Simulation summary

Task: estimate the GGA-PBEsol result for IrCo in I41/amd.
Answer: magnetization M 0.40 μB/atom

Q: What does MS2 give for MnSiN2 in P63/mmc (on the lattice of MnCN2)?
A: The magnetization M is 0.76 μB/atom.

Task: estimate the MGGAC result for hexagonal Al2GaMn in No. 194 (spins parallel).
Answer: magnetization M 0.47 μB/atom

Task: estimate the GGA-PBEsol result for monoclinic BaMnO8Sb2 in No. 12 (on the lattice of BaMnAs2O8).
Answer: magnetization M 0.25 μB/atom

Task: estimate the WC result for tetragonal CaNiO2 in No. 123.
Answer: magnetization M 0.00 μB/atom

Q: What does GGA-PBEsol give for MnRu2Sb in Fm-3m?
A: The magnetization M is 1.00 μB/atom.

Q: What does r²SCAN give for cubic CoRhTaZn in No. 216?
A: The magnetization M is 0.26 μB/atom.

Task: estimate the LDA result for monoclinic IrMnO4 in No. 10 (+2% biaxial strain in the (100) plane, other dimensions held).
Answer: magnetization M 0.39 μB/atom

Q: What does rVV10+U give for cubic Br6Rb2U in No. 225?
A: The magnetization M is 0.22 μB/atom.

Q: What does r²SCAN give for trigonal HfMnSb2 in No. 164?
A: The magnetization M is 1.06 μB/atom.

Q: What does HSE give for rhombohedral AlAu2FeO4 in No. 166?
A: The magnetization M is 0.62 μB/atom.

Q: What does HSE give for monoclinic Cl6MgNi2 in No. 12?
A: The magnetization M is 0.44 μB/atom.

Q: What does r²SCAN give for tetragonal Al2Cu4MgMn in No. 123 (on the lattice of MgMnCu4Zn2)?
A: The magnetization M is 0.00 μB/atom.

Task: estimate the r²SCAN result for ScNiSb in F-43m (on the lattice of LuNiSb).
Answer: magnetization M 0.00 μB/atom

Q: What does TM give for cubic Ga3Pu in No. 221?
A: The magnetization M is 0.00 μB/atom.

Task: estimate the r²SCAN result for cubic FeNi3S4 in No. 215 (+3% biaxial strain in the (001) plane, other dimensions held).
Answer: magnetization M 0.04 μB/atom

Task: estimate the r2SCAN+rVV10 result for Na3CrBr6 in P-31c (on the lattice of Na3CrCl6).
Answer: magnetization M 0.30 μB/atom

Task: estimate the LDA result for orthorhombic AlCoRuW in No. 47.
Answer: magnetization M 0.35 μB/atom

Task: estimate the HSE12s result for Mo2CrPdN in P4/mmm (remark: doubtful).
Answer: magnetization M 0.20 μB/atom

Q: What does GGA-PBEsol give for tetragonal Ge2MnNiSr in No. 119 (-1.5% biaxial strain in the (110) plane)?
A: The magnetization M is 0.54 μB/atom.

Task: estimate the r²SCAN result for H4MnO2Cl2 in C2/m (-1.5% uniaxial strain along [001]) (remark: not the ground state).
Answer: magnetization M 0.56 μB/atom

Task: estimate the HSE result for rhombohedral AgO2Sm in No. 166.
Answer: magnetization M 1.25 μB/atom

Task: estimate the MS-PBEl result for trigonal Fe3Ni2Pt in No. 156 (on the lattice of Ru3PtNi2).
Answer: magnetization M 1.75 μB/atom

Q: What does r²SCAN give for Cs2Fe3SnF12 in R-3m?
A: The magnetization M is 0.67 μB/atom.